Simulation summary

Crystal & Space group & Theory & Result \\
\hline
CoP2O7 & P-1 & r2SCAN+U & average Bader volume of Co 6.5 Å^3; average Bader volume of P 2.8 Å^3; average Bader volume of O 14.0 Å^3 \\
rhombohedral TlCeTe2 & R-3m, rhombohedral & r2SCAN+rVV10 & average Bader volume of Tl 32.7 Å^3; average Bader volume of Ce 23.1 Å^3; average Bader volume of Te 45.5 Å^3 \\
tetragonal MgMo4Rh5 & P4/mmm, tetragonal & r²SCAN & average Bader volume of Mg 5.3 Å^3; average Bader volume of Mo 13.4 Å^3; average Bader volume of Rh 17.3 Å^3 \\
C12H11BrO4 & P-1 & r2SCAN+rVV10 & average Bader volume of C 9.1 Å^3; average Bader volume of H 5.8 Å^3; average Bader volume of O 14.7 Å^3; average Bader volume of Br 36.1 Å^3 \\
tetragonal AgZn2AlSe4 & I-42m, tetragonal & r²SCAN & average Bader volume of Ag 23.1 Å^3; average Bader volume of Zn 14.8 Å^3; average Bader volume of Al 6.3 Å^3; average Bader volume of Se 32.6 Å^3 \\
monoclinic C3H7N11O2 & Cc, monoclinic & r2SCAN+rVV10 & average Bader volume of C 5.1 Å^3; average Bader volume of H 2.7 Å^3; average Bader volume of O 15.9 Å^3; average Bader volume of N 12.8 Å^3 \\
orthorhombic RbFeCl4 & Pnma, orthorhombic & r2SCAN+U+rVV10 & average Bader volume of Rb 29.6 Å^3; average Bader volume of Fe 11.0 Å^3; average Bader volume of Cl 34.4 Å^3 \\
tetragonal WPt12In3 & P4/mmm, tetragonal & r²SCAN & average Bader volume of W 12.5 Å^3; average Bader volume of Pt 17.0 Å^3; average Bader volume of In 12.9 Å^3 \\
triclinic C14H14Br4O5 & P-1, triclinic & r2SCAN+rVV10 & average Bader volume of C 9.1 Å^3; average Bader volume of H 4.5 Å^3; average Bader volume of O 16.3 Å^3; average Bader volume of Br 35.3 Å^3 \\
La4Ru2Ag3 & C2/c & r²SCAN & average Bader volume of La 25.1 Å^3; average Bader volume of Ru 24.8 Å^3; average Bader volume of Ag 29.0 Å^3 \\
RbNa2LaCl6 & R3 & r2SCAN+rVV10 & average Bader volume of Rb 28.6 Å^3; average Bader volume of Na 9.1 Å^3; average Bader volume of La 21.6 Å^3; average Bader volume of Cl 36.3 Å^3 \\
orthorhombic FeRu5 & Amm2, orthorhombic & r²SCAN & average Bader volume of Fe 10.4 Å^3; average Bader volume of Ru 13.8 Å^3 \\